ZnCu₂Sc₃ (P4/mmm, no. 123) (+1% [110] uniaxial strain) was studied in rMS-RPBEl, where its calculated band gap equals 0.0 eV.